Task: estimate the BEEF-vdW against the same structure relaxed again result for thortveitite-type indium germanate (space group C2/m) (compare: structure).
Answer: BEEF-vdW energy relative to the lower-energy structure reported in its trial -32 meV per atom

Task: estimate the HSE06 result for Ce2Ho3Pa3O16 (space group P-4m2).
Answer: mass per unit volume 9.38 g/cm^3 and energy relative to the most stable decomposition products 1 meV per atom